CoNiRuSi6 [Imm2, No. 44]; TPSS; DOS within ~0.4 eV of EF: 0.344 states/eV per atom
ordered Hf0.75Zr0.25N [Pm-3m, No. 221]; PBE; DOS within ~0.4 eV of EF: 0.298 states/eV per atom